One impact of a neutral 50 eV Ar atom on Si(111)-H (one H per top Si atom) with F substituted for H at 7.8 nm⁻² (impinging normally, impact parameters 1.72 Å (F, 1.6 Å above the top) and 1.72 Å (Si, at the top), slab 0 K, depth below the host's uppermost atom, negative if above) was studied in r2SCAN molecular dynamics (remark: the slab is thin for this impact; one trajectory, not a mean), where its depth of the projectile (at 0.8 fs) equals -4.33 Å, its depth of the projectile (at 5 fs) equals -3.68 Å, its depth of the projectile (at 9.2 fs) equals -3.03 Å, its depth of the projectile (at 13.4 fs) equals -2.39 Å, its depth of the projectile (at 17.7 fs) equals -1.75 Å and its depth of the projectile (at 22.1 fs) equals -1.12 Å.

Within r2SCAN molecular dynamics, one impact of a neutral 50 eV Ar atom on amorphous Al2O3 bearing F, in a rearranged configuration (along the surface normal, aimed 0.1 Å off the outermost atom (F), line of flight 0.07 Å from F located 1.3 Å above the top and 0.98 Å from Al at the top, substrate at 0 K, depths positive below the host's highest atom, negative above) (remark: one trajectory, not a mean; a learned potential made the glass) is found to have a depth of the projectile (at 0.8 fs) of -4.54 Å, a depth of the projectile (at 5 fs) of -3.89 Å, a depth of the projectile (at 9.2 fs) of -3.25 Å, a depth of the projectile (at 14.3 fs) of -2.52 Å, a depth of the projectile (at 16.2 fs) of -2.32 Å and a depth of the projectile (at 22.5 fs) of -1.89 Å.

Within r2SCAN molecular dynamics, one impact of a neutral 25 eV Xe atom on amorphous SiO2 surface with a free OH density of 1.4 nm⁻² (0° off-normal, 0 K slab, initial line of flight 0.34 Å from O (z = 0.6 Å) and 1.46 Å from Si (z = 1.2 Å), depth z positive into the slab from the outermost host atom) (remark: one trajectory, not a mean; a learned potential made the glass) is found to have a depth of the projectile (at 1.3 fs) of -3.08 Å, a depth of the projectile (at 11.8 fs) of -2.44 Å, a depth of the projectile (at 22.3 fs) of -1.81 Å, a depth of the projectile (at 34.3 fs) of -1.13 Å, a depth of the projectile (at 37.3 fs) of -0.97 Å and a depth of the projectile (at 47.8 fs) of -0.49 Å.

One impact of a neutral 25 eV Ar atom on Ru(0001) with 15.9 nm⁻² of O added to the clean surface (impinging normally, impact parameters 0.79 Å (O, 1.2 Å above the top) and 0.77 Å (Ru, at the top), slab 0 K, depth below the host's uppermost atom, negative if above) was studied in r2SCAN molecular dynamics (remark: one trajectory, not a mean), where its depth of the projectile (at 1.2 fs) equals -4.42 Å, its depth of the projectile (at 7.1 fs) equals -3.77 Å, its depth of the projectile (at 13 fs) equals -3.13 Å, its depth of the projectile (at 20.3 fs) equals -2.41 Å, its depth of the projectile (at 31.1 fs) equals -1.76 Å and its depth of the projectile (at 34.9 fs) equals -1.68 Å.